Crystal  Space group  Case  Functional  Remark  Result
MnSn2SbO8  Cmmm  neutral oxygen vacancy (V_O) (next to 1 Mn, 1 Sb and 1 Sn), calculated in a cell of 24 atoms  BLYP  -  density of states within about 0.4 eV of the Fermi level 0.088 states/eV per atom; spin polarisation near the Fermi level 86.12 %; net spin moment of the cell 8 μB; largest spin moment on one atom 3.512 μB
Pd5S2  P-1  neutral S vacancy, 28-atom cell  HISS  -  density of states within about 0.4 eV of the Fermi level 0.343 states/eV per atom
hafnium cobalt germanide (HfCoGe)  P4/nmm  silicon atom occupying a germanium lattice site (Si_Ge), on 1 of 8 sublattice sites  PBEsol  -  density of states within about 0.4 eV of the Fermi level 0.698 states/eV per atom
NbCrPt6  P4/mmm  Fe substituting for Cr, 1 in 4  HSE06  -  density of states within about 0.4 eV of the Fermi level 0.352 states/eV per atom; spin polarisation near the Fermi level 0.45 %; net spin moment of the cell 17.17 μB; largest spin moment on one atom 3.922 μB
molybdenum niobium arsenide (MoNbAs3)  C2/m  silicon atom occupying an arsenic lattice site (Si_As) (next to 3 Mo and 1 Nb), on 1 of 18 sublattice sites  BEEF-vdW  -  density of states within about 0.4 eV of the Fermi level 0.494 states/eV per atom
Sr-Pd-Sn compound Sr2PdSn3  Fmmm  -  LDA  -  density of states within about 0.4 eV of the Fermi level 0.435 states/eV per atom
Hf-Zr-Al compound HfZrAl4  F-43m  -  r2SCAN  -  density of states within about 0.4 eV of the Fermi level 0.329 states/eV per atom
Hf2Nb2CN2  Imm2  neutral nitrogen vacancy (V_N) (site 1 of 2), calculated in a cell of 35 atoms  HSE06  -  density of states within about 0.4 eV of the Fermi level 0.315 states/eV per atom
L12 NbRu3  -  zinc atom occupying a niobium lattice site (Zn_Nb), on 1 of 8 sublattice sites  OFR2  -  density of states within about 0.4 eV of the Fermi level 1.131 states/eV per atom
La2Ru2GeSi  P4mm  neutral ruthenium self-interstitial (Ru_i), calculated in a cell of 24 atoms  MVS  -  density of states within about 0.4 eV of the Fermi level 0.605 states/eV per atom
B2 nickel monoaluminide  Pm-3m  -  AM05  -  density of states within about 0.4 eV of the Fermi level 0.444 states/eV per atom
manganese aluminum  Pm-3m  palladium atom occupying an aluminum lattice site (Pd_Al), on 1 of 16 sublattice sites  r2SCAN  -  density of states within about 0.4 eV of the Fermi level 0.530 states/eV per atom; spin polarisation near the Fermi level -37.84 %; net spin moment of the cell 53.66 μB; largest spin moment on one atom 3.539 μB
vanadium tungsten oxide (V6WO12)  R-3  neutral tungsten on the vanadium site (W_V), calculated in a cell of 38 atoms  r2SCAN  doubtful: the average over energy may be far from the value at the Fermi level itself, and can even change the other way  density of states within about 0.4 eV of the Fermi level 0.216 states/eV per atom; spin polarisation near the Fermi level 70.09 %
MoRh2Al  P4/mmm  neutral Mo vacancy, 32-atom cell  HISS  -  density of states within about 0.4 eV of the Fermi level 0.352 states/eV per atom
fluorite-type PtSn2  Fm-3m  tantalum atom occupying a platinum lattice site (Ta_Pt), on 1 of 8 sublattice sites  HISS  -  density of states within about 0.4 eV of the Fermi level 0.323 states/eV per atom
Au-Cu compound Au9Cu  P2/m  -  MS-B86bl  -  density of states within about 0.4 eV of the Fermi level 0.279 states/eV per atom
hafnium niobium carbide (Hf4NbC5)  C2/m  titanium atom occupying a hafnium lattice site (Ti_Hf) (site 1 of 2), on 1 of 12 sublattice sites  r²SCAN+SOC  -  density of states within about 0.4 eV of the Fermi level 0.200 states/eV per atom
MoVS3Se  Pmm2  -  rVV10  -  density of states within about 0.4 eV of the Fermi level 0.583 states/eV per atom
Sr-Mg-Zn compound Sr2MgZn  P4/mmm  lithium atom occupying a zinc lattice site (Li_Zn), x_Li = 25%  r²SCAN+D3(BJ)  -  density of states within about 0.4 eV of the Fermi level 0.786 states/eV per atom
Mg6InAl  P4/mmm  Ag substituting for Mg (next to 2 Al, 2 In and 8 Mg), 4.17% Ag  HSE06  -  density of states within about 0.4 eV of the Fermi level 0.353 states/eV per atom
Pd-Au-Al compound Pd2AuAl  P4/mmm  lithium atom occupying a palladium lattice site (Li_Pd), on 1 of 16 sublattice sites  r2SCAN  -  density of states within about 0.4 eV of the Fermi level 0.305 states/eV per atom
La-Y-Ga compound LaYGa2  I4/mmm  -  r2SCAN  -  density of states within about 0.4 eV of the Fermi level 0.475 states/eV per atom
Sr-Mg-Au-Ga compound SrMgAu2Ga2  P-3m1  indium atom occupying a magnesium lattice site (In_Mg), on 1 of 9 sublattice sites  PBEsol  -  density of states within about 0.4 eV of the Fermi level 0.389 states/eV per atom
scandium bismuth antimonide (Sc4BiSb2)  I-42d  -  r²SCAN+SOC  -  density of states within about 0.4 eV of the Fermi level 0.961 states/eV per atom
HfNbCN  P3m1  neutral niobium vacancy (V_Nb) (next to 3 C and 3 N), calculated in a cell of 32 atoms  r2SCAN  -  density of states within about 0.4 eV of the Fermi level 0.305 states/eV per atom
Mg-Sc-Sn compound MgSc2Sn2  P4/mbm  neutral magnesium vacancy (V_Mg), calculated in a cell of 30 atoms  r2SCAN  -  density of states within about 0.4 eV of the Fermi level 0.553 states/eV per atom
barium tin zinc antimonide (BaSnZnSb2)  Cc  neutral barium vacancy (V_Ba), calculated in a cell of 30 atoms  EV93  doubtful  density of states within about 0.4 eV of the Fermi level 0.206 states/eV per atom
calcium palladium aluminum germanide (Ca2Pd4AlGe3)  P-4m2  lead atom occupying an aluminum lattice site (Pb_Al), on 1 of 4 sublattice sites  SOGGA  -  density of states within about 0.4 eV of the Fermi level 0.515 states/eV per atom
Ir2Ni3Cu3Al8  P4mm  neutral Ir vacancy (8-fold site), 32-atom cell  SCAN+rVV10  -  density of states within about 0.4 eV of the Fermi level 0.300 states/eV per atom
Pd-Au-Zn compound Pd6AuZn  P4/mmm  -  r2SCAN  -  density of states within about 0.4 eV of the Fermi level 0.878 states/eV per atom
Ti-Ta-Mo compound TiTa2Mo5  I4/mmm  neutral molybdenum vacancy (V_Mo) (next to 8 Mo), calculated in a cell of 32 atoms  r2SCAN  -  density of states within about 0.4 eV of the Fermi level 0.861 states/eV per atom
Y-Co-In compound Y2Co2In  P4/mbm  -  PBEsol  -  density of states within about 0.4 eV of the Fermi level 0.988 states/eV per atom; spin polarisation near the Fermi level -18.41 %; shear modulus (Hill average) 40.91 GPa; Young's modulus (Hill average) 106.9 GPa; elastic constant C11 137.7 GPa; elastic constant C12 68.75 GPa